The neutral Ge vacancy (V_Ge) in α-cristobalite GeO2 (P41212) (supercell of 24 atoms, under oxygen-rich conditions) was studied in LDA (remark: doubtful: it includes the strain energy of another functional's geometry), where its formation energy E_f equals 6.3 eV.

Ga2In3As2Sb3 (R3m) was studied in r²SCAN, where its lattice parameter a equals 4.393 Å, its length of lattice vector c equals 53.82 Å, its mass per unit volume equals 5.534 g/cm3, its avg. NN distance rNN equals 2.619 Å and its separation of the closest pair of atoms equals 2.460 Å.

Neutral interstitial N (N_i) in InSc5N6 (Pmmm) (48-atom host supercell, chemical potentials taken from the elemental phases) was studied in LDA (remark: doubtful: it includes the strain energy of another functional's geometry), where its formation energy E_f equals 2.5 eV.

Within HSE06, the neutral K vacancy (V_K) in CrK2OF5 (C2/c) (36-atom host supercell, chemical potentials taken from the elemental phases) (remark: doubtful: it includes the strain energy of another functional's geometry) is found to have a formation energy E_f of 7.1 eV.

AlAuSe2 (C2/m) was studied in HSE06, where its compression modulus equals 68 GPa.

A Co dopant on a Zn site (Co_Zn) (5-fold site) in Zn3AgAu4Sr2 (C222) (1-in-9 replacement) was studied in r²SCAN+rVV10 (remark: doubtful: it includes the strain energy of another functional's geometry), where its ΔE_sub equals 1.3 eV.

Co substituting for Sc in YScO3 (Pnma) (1 in 8) was studied in HSE06, where its computed widest band gap in the vicinity of the Fermi level equals 4.366 eV and its computed energy gap between occupied and unoccupied states equals 4.366 eV. Experiment gives YScO3 (amorphous) a band gap of 6.0 eV (film).

CuScBaSe3 (P21/m) was studied in PBEsol, where its atomic volume equals 24 Å³ per atom.